Electrons in Ag5PTe2S4 (space group Amm2) was studied in HSE06 + SOC, where its Seebeck coefficient at 600 K (doping 1e+18 per cm³) equals -40 μV/K, its Seebeck coefficient at 600 K (doping 1e+19 per cm³) equals -76 μV/K, its Seebeck coefficient at 600 K (doping 1e+20 per cm³) equals -146 μV/K and its Seebeck coefficient at 600 K (doping 1e+21 per cm³) equals -1 μV/K.
benitoite-type BaO9Si3Ti was studied in r2SCAN (remark: signs depend on the cell's orientation), where its ions' part of the Pockels coefficient (r22) equals -1.64 pm/V.